Ca2Cu2Zn15 [R-3m]
functional: r²SCAN+rVV10
computed band gap: 0.0 eV

(116)-oriented tetragonal Mn2 Pd7 Sn3 surface [I4/mmm, no. 139]
functional: r2SCAN
work function: 4.5 eV

monoclinic Mn6 O19 Ra7 [C2/m, no. 12]
functional: HSE06
computed smallest direct gap: 3.43 eV

trigonal N4 Y3 Zr2 [P-3m1, no. 164], no spin
functional: r2SCAN
computed band gap: 0.0 eV

MgAl2O4 spinel
functional: r²SCAN+rVV10
E_form: -3.3 eV atom⁻¹
expt.: formation enthalpy -2300.3 kJ/mol, or -3.4059 eV/atom (spinel, 298 K, internally consistent dataset, optimised value)

monoclinic O19 Sr7 W4 [C2/m, no. 12], Nb_W center
functional: r²SCAN, against HSE06's band edges
donor ionization energy ΔE_D from the conduction band edge: 2.95 eV
acceptor level above the VBM: 1.25 eV
distance of the deepest charge transition level from the closer band edge: 1.25 eV

orthorhombic P2 Rb2 Si1 [Ibam, no. 72]
functional: HSE06
E_form: -0.5 eV atom⁻¹

Si15AsF64 [P-43m]
functional: rev-vdW-DF2
calculated density: 2.19 g/cm3
energy above the lowest-energy combination of other phases: 20 meV per atom